First-principles data

Within r²SCAN+rVV10, K4EuP2S8 (space group Ibam) is found to have a VB1–VB2 splitting in the spin channel of the VBM of 0.00 eV and an energy separation between the spin-up and spin-down valence-band maxima of 2.48 eV.